Calculated properties

| Formula | Symmetry | Theory | Result |
|---|---|---|---|
| W₄O₂₁P₄ | P1 | r²SCAN+U | net spin moment 0.1 μB per atom |
| Hf₂N₃H₂ | R3̄m | r²SCAN+D4 | E_exf per unit area 25.5 meV/Å² |
| Ta₆Ba₄O₁₉ | I23 | DFT-r2SCAN | mass density 7.24 g/cc; decomposition energy ΔEd (compound minus competing phases) 38 meV/atom; cohesive energy per atom 7.04 eV/atom |
| WMg₃O₆ | Pc | r²SCANh | computed minimum direct band gap 4.65 eV; mass density 5.79 g/cc |
| W₁₅Li₁₃N₂₈ | C2/m | DFT-r2SCAN | mass density 10.11 g/cc; decomposition energy ΔEd (compound minus competing phases) 42 meV/atom; cohesive energy per atom 5.66 eV/atom; DOS at EF 0.35 per eV per atom |
| Cd₂₆AgSe₂₆At | R3m | HSEsol | volume 28 Å³ per atom |
| yttrium sesquitelluride (Y₂Te₃) | C2/m | r²SCAN+rVV10 | volume 35 Å³ per atom |
| HgB₁₈As₄P₁₆ | P4̄2m | r²SCAN, with faces that a learned potential relaxed and DFT didn't | 5 nm particle formation energy from slabs optimized with a machine learning potential rather than DFT -0.214 eV/atom |